{"formula": "monoclinic ordered Sn0.25Si0.125Ge0.625", "sg": "Cm", "case": "+2% (001) biaxial strain", "xc": "GFN1-xTB (tight binding)", "average volume per atom [Å3/atom]": 26.2}
{"formula": "trigonal Ga3Sb2", "sg": "P-3m1", "xc": "SCAN", "average volume per atom [Å3/atom]": 24.7}
{"formula": "tetragonal Mg2NaP2Rb", "sg": "P4mm", "xc": "LDA+SOC", "average volume per atom [Å3/atom]": 23.4}
{"formula": "cubic Mg4O3Se", "sg": "Pm-3m", "xc": "r2SCAN meta-GGA", "average volume per atom [Å3/atom]": 12.5}
{"formula": "rhombohedral Hg4Mg3Se2Te5", "sg": "R3m", "xc": "DFT (PBEsol)", "average volume per atom [Å3/atom]": 32.1}
{"formula": "ZrAuZn2", "sg": "P4/mmm", "xc": "PET-OMAD-S (machine-learned potential)", "average volume per atom [Å3/atom]": 16.8}
{"formula": "orthorhombic S2SeY2", "sg": "Immm", "xc": "r2SCAN meta-GGA", "average volume per atom [Å3/atom]": 27.6}
{"formula": "orthorhombic CS2 (carbon bisulfide)", "sg": "Cmce", "xc": "HSE06+D3", "average volume per atom [Å3/atom]": 29.5}
{"formula": "CdPtH6", "sg": "R-3", "xc": "mBEEF", "average volume per atom [Å3/atom]": 10.1}
{"formula": "GaAl2N2As", "sg": "P21", "xc": "PET-OMAD-S (machine-learned potential)", "average volume per atom [Å3/atom]": 13.8}
{"formula": "orthorhombic ordered K0.25Rb0.75F2", "sg": "Immm", "xc": "r2SCAN meta-GGA", "average volume per atom [Å3/atom]": 18.1}
{"formula": "tetragonal Cs2KRbSe2", "sg": "P-4m2", "xc": "HSE06 hybrid DFT", "average volume per atom [Å3/atom]": 46.1}